First-principles data

Formula & Case & Method & Remark & Result \\
\hline
bare (110) face of tungsten & reaction [C4H9S]* + MoCl5 → Cl* + [C4H9S]MoCl4 at a full inhibitor layer of butanethiol (bound by BuSH → C4H9S* + ½ H2; 6.1 per nm²), less one molecule per cell,, in-plane cell area 1.48 nm², pressure of the gas 10 Pa & transition-state theory on rev-vdW-DF2//r2SCAN+rVV10 & not checked against measurements; from a constrained structure, not a true saddle; the adsorbed precursor is ionized, so this holds only at about one per cell; the reference layer relaxed to a lower form; the top may be a constrained point on the way into the layer; with estimated vibrations & base-10 logarithm of the unimolecular rate constant from the adsorbed state in s⁻¹ at 400 °C 2.7 \\
amorphous WO3 with 4.1 OH per nm² (a model of tungsten's native oxide), carrying the product of O-H* + Ru(dmbd)(CO)3 → O-Ru(CO)3(dmbd·H)* & reaction Ru(CO)3(dmbd·H)* + H2 → RuH(CO)3(dmbd·H)* + H* (with that H on an atom that held the fragment), 1.46 nm² cell, gas at 10 Pa & transition-state theory on rev-vdW-DF2//r2SCAN+rVV10 & not checked against measurements; an unconfirmed saddle; one patch of a glass that a learned potential made; with estimated vibrations & base-10 logarithm of the unimolecular rate constant from the adsorbed state in s⁻¹ at 250 °C 0.1 \\
amorphous SiO2 with 4.1 OH/nm² & reaction [C5H13O2Si]* + Ru(PhEt)(Et-chd) → [C5H13O2Si]Ru(PhEt)* + Et-chd (Ru(PhEt)(Et-chd) = (1-ethyl-1,4-cyclohexadiene)(ethylbenzene)ruthenium) at a full inhibitor layer of trimethoxy(propyl)silane (bound by Si(nPr)(OMe)3 + H* → SiC5H13O2* + CH4O; 2.8 per nm²), in-plane cell area 1.45 nm², pressure of the gas 10 Pa & transition-state theory on HSE06-D3(BJ)//r2SCAN+rVV10 & not checked against measurements; from a constrained structure, not a true saddle; one patch of a glass that a learned potential made; the constraint may raise the top; the slab has a lower form; the true top may be higher; with estimated vibrations & base-10 logarithm of the unimolecular rate constant from the adsorbed state in s⁻¹ at 250 °C -17.2 \\
bare (0001) face of ruthenium & reaction Ru(C6H6)(chd) → Ru(chd)* + C6H6* (Ru(C6H6)(chd) = (benzene)(1,3-cyclohexadiene)ruthenium) at a full inhibitor layer of bis(dimethylamino)dimethylsilane (bound by SiMe2(NMe2)2 → SiC6H17N2* + ½ H2; 1.9 per nm²), in-plane cell area 1.57 nm², pressure of the gas 10 Pa & transition-state theory on optB88-vdW//r2SCAN+rVV10 & not checked against measurements; from a constrained structure, not a true saddle; the inhibitors move aside, over an unknown barrier; the top may be a constrained point on the way into the layer; with estimated vibrations & base-10 logarithm of the unimolecular rate constant from the adsorbed state in s⁻¹ at 250 °C -0.2 \\